With DFT-r2SCAN, we obtain for the Va_P⁰ defect (site 1 of 4) in rhombohedral In5Ga3P4As4 in R3m (relative to the pure elements, supercell of 48 atoms) a ΔE_f of 2.90 eV. With r2SCAN+rVV10, we obtain for the Mn_Ni⁰ defect in tetragonal Mn2NiGe in P4/mmm (relative to the pure elements, supercell of 32 atoms) a ΔE_f of 0.76 eV. Calculations on the Ca_Sr⁰ defect in cubic Sr3CaO4 in Pm-3m (relative to the pure elements, supercell of 32 atoms) with OFR2 (remark: doubtful: it includes the strain energy of another functional's geometry) yield a ΔE_f of -0.32 eV. With DFT-r2SCAN, we obtain for the Va_Cs⁰ defect (18-fold site) in orthorhombic CsCuBr3 in C2221 (relative to the pure elements, supercell of 40 atoms) a ΔE_f of 4.84 eV. Calculations on the Te_i⁰ defect in orthorhombic Sr3PbTe4 in Pmmm (relative to the pure elements, supercell of 32 atoms) with DFT-HSE06 (remark: doubtful: it includes the strain energy of another functional's geometry) yield a ΔE_f of 2.04 eV. With DFT-PBEsol, we obtain for the Ge_Sn⁰ defect in tetragonal Sn2Ge3 in I41 (Sn-rich environment, 30 atoms per supercell) a ΔE_f of -0.05 eV. With DFT (LDA), we obtain for a neutral Cu vacancy (8-fold site) in MgLa2Cu3Zn4 in P-4m2 (30-atom cell, from the pure elements) (remark: doubtful: it includes the strain energy of another functional's geometry) a ΔE_f of 0.70 eV. With DFT-r2SCAN, we obtain for the Va_Sb⁰ defect (next to 3 Al and 1 Ga) in rhombohedral Ga3AlAs3Sb in R3m (relative to the pure elements, supercell of 48 atoms) (remark: doubtful) a ΔE_f of 2.65 eV. With DFT-r2SCAN, we obtain for the Va_Sb⁰ defect (site 2 of 3) in rhombohedral In3Al4P4Sb3 in R3m (relative to the pure elements, supercell of 42 atoms) a ΔE_f of 0.28 eV. Calculations on the Va_Pb⁰ defect in rhombohedral PbCdSe2 in R3m (relative to the pure elements, supercell of 28 atoms) with r2SCAN+rVV10 (remark: doubtful) yield a ΔE_f of 2.77 eV. With DFT-r2SCAN, we obtain for the Va_Si⁰ defect (site 9 of 9) in monoclinic SnSi3 in Pm (Si-rich environment, 24 atoms per supercell) a ΔE_f of 0.90 eV. With rev-vdW-DF2, we obtain for a neutral Ge vacancy (site 1 of 4) in Ba3Ir4Ge16 in Fmmm (46-atom cell, from the pure elements) (remark: doubtful: it includes the strain energy of another functional's geometry) a ΔE_f of 0.53 eV.